{"formula": "ZB GaAs", "case": "tin substitutional on gallium, charge state +1", "xc": "r²SCAN", "remark": "such values missed their lab check, which had only other elements; one k-point can split like atoms by about 0.3 eV", "initial-state Ga 2p binding-energy shift from the perfect crystal (mean over 11 atoms 4.1 Å from the defect's centre) [eV]": 0.25}
{"formula": "beta-Ga2O3", "sg": "C2/m", "case": "C on O's site next to F on O's site, charge -1, on the O site with 4 Ga at 1.87 to 2.07 Å and the O site with 3 Ga at 1.84 to 1.94 Å", "xc": "r²SCAN", "remark": "such values missed their lab check, which had only other elements", "initial-state Ga 2p binding-energy shift from the perfect crystal (mean over 2 atoms 1.6 Å from the defect's centre) [eV]": -0.67, "initial-state Ga 2p binding-energy shift from the perfect crystal (one atom 2.6 Å from the defect's centre) [eV]": -0.87, "initial-state Ga 2p binding-energy shift from the perfect crystal (one atom 3.1 Å from the defect's centre) [eV]": 0.14, "initial-state Ga 2p binding-energy shift from the perfect crystal (one atom 3.2 Å from the defect's centre) [eV]": -0.97}
{"formula": "alpha-GaN", "case": "tantalum substitutional on gallium, charge state +2", "xc": "r²SCAN", "remark": "such values missed their lab check, which had only other elements", "initial-state Ga 2p binding-energy shift from the perfect crystal (mean over 3 atoms 3.2 Å from the defect's centre) [eV]": 0.94, "initial-state Ga 2p binding-energy shift from the perfect crystal (mean over 9 atoms 3.3 Å from the defect's centre) [eV]": 0.95}
{"formula": "InGaZnO4", "sg": "P2/m", "case": "lithium–tin defect pair (Li_Zn–Sn_Ga), Ga/Zn row ordering, q = 0", "xc": "r²SCAN", "remark": "such values missed their lab check, which had only other elements", "initial-state Ga 2p binding-energy shift from the perfect crystal (one atom 2.8 Å from the defect's centre) [eV]": 0.14, "initial-state Ga 2p binding-energy shift from the perfect crystal (one atom 2.9 Å from the defect's centre) [eV]": -0.10, "initial-state Zn 2p binding-energy shift from the perfect crystal (one atom 2.9 Å from the defect's centre, the lower in value of 2 sorts there) [eV]": -0.08, "initial-state Zn 2p binding-energy shift from the perfect crystal (one atom 2.9 Å from the defect's centre, the higher in value of 2 sorts there) [eV]": 0.16, "initial-state Zn 2p binding-energy shift from the perfect crystal (one atom 4.3 Å from the defect's centre) [eV]": -0.12, "initial-state Ga 2p binding-energy shift from the perfect crystal (one atom 4.3 Å from the defect's centre) [eV]": -0.17}
{"formula": "CuAu-I ordered InGaAs2", "sg": "P-4m2", "case": "C on As's site, In and Ga in alternate (001) planes (the real alloy is mostly random), charge -1", "xc": "r²SCAN", "remark": "such values missed their lab check, which had only other elements; one k-point can split like atoms by about 0.3 eV", "initial-state Ga 2p binding-energy shift from the perfect crystal (mean over 2 atoms 2.0 Å from the defect's centre) [eV]": -0.40, "initial-state In 3d binding-energy shift from the perfect crystal (mean over 2 atoms 2.3 Å from the defect's centre) [eV]": -0.27}
{"formula": "zinc-blende GaP", "case": "oxygen substitutional on phosphorus, charge state -1", "xc": "r²SCAN", "remark": "such values missed their lab check, which had only other elements", "initial-state Ga 2p binding-energy shift from the perfect crystal (mean over 2 atoms 1.9 Å from the defect's centre) [eV]": -0.10, "initial-state Ga 2p binding-energy shift from the perfect crystal (one atom 2.1 Å from the defect's centre) [eV]": 0.20, "initial-state Ga 2p binding-energy shift from the perfect crystal (one atom 2.9 Å from the defect's centre) [eV]": -0.39, "initial-state P 2p binding-energy shift from the perfect crystal (one atom 3.3 Å from the defect's centre, the lower in value of 2 sorts there) [eV]": -0.55, "initial-state P 2p binding-energy shift from the perfect crystal (mean over 2 atoms 3.3 Å from the defect's centre, the higher in value of 2 sorts there) [eV]": -0.35, "initial-state P 2p binding-energy shift from the perfect crystal (mean over 2 atoms 3.6 Å from the defect's centre) [eV]": -0.21}